Calculated properties

With HSE, we obtain for Cl on O's site next to Hf on Al's site in alpha-Al2O3 [R-3c] (charge +1, spin 1/2, about C1 symmetry, nucleus: Cl with 3 Al at 2.13 to 2.27 Å and 1 Hf at 2.37 Å, part of the defect, 2.37 Å from the atom with the most spin) (remark: the isotropic part lacks core polarization; in a test radical the isotropic part was over 25% off the all-electron value) a principal ³⁵Cl hyperfine value (smallest in size) of -1.07 MHz, a principal ³⁵Cl hyperfine value (middle in size) of 1.75 MHz and a principal ³⁵Cl hyperfine value (largest in size) of -3.68 MHz.

With HSE, we obtain for the Cl_O-Ge_Zr associate in m-ZrO2 (charge 0, spin 1/2, on the O site with 3 Zr at a mean 2.09 Å, about C1 symmetry, nucleus: Cl with 1 Ge at 2.43 Å, 2 Zr at 2.44 to 2.53 Å and 2 O at 2.71 to 2.72 Å, part of the defect, 2.43 Å from the atom with the most spin) (remark: this charge is never the stable one; the isotropic part lacks core polarization; in a test radical the isotropic part was over 25% off the all-electron value) a principal ³⁵Cl hyperfine value (smallest in size) of 82.7 MHz, a principal ³⁵Cl hyperfine value (middle in size) of 83.3 MHz and a principal ³⁵Cl hyperfine value (largest in size) of 122 MHz.